First-principles data

| Crystal | Symmetry | System | Functional | Remark | E_ST [eV] |
|---|---|---|---|---|---|
| copper zirconium sulfide (Cu4Zr7S16) | R3m, rhombohedral | electron trapped by its own lattice distortion | r2SCAN | no self-trapped carrier was found | 0.00 |